Computed values

| formula | system | method | remark | result |
|---|---|---|---|---|
| gaseous NbOCl | name: chlorooxoniobium | binary-encounter-Bethe (BEB) theory on Hartree-Fock orbitals with an ωB97M-V threshold | not checked against measurements | total electron ionization cross section at 10 eV 0.271 Å²; total electron ionization cross section at 12 eV 0.622 Å² |
| SnSe2 monolayer capped by ZrSSe (Se-Zr-S from the bottom), with the cap layer shifted 5/12 of the long in-plane cell diagonal from AbC CbA stacking | sites lettered from the bottom, anions upper-case, strained to a shared lattice, AbC AcB at 1/3 | r2SCAN+rVV10 | not checked against measurements | total energy relative to the AbC AcB stacking 5.90 meV per unit cell; interlayer distance between facing atomic planes 3.241 Å; potential step (top vacuum minus bottom vacuum) 89.8 mV |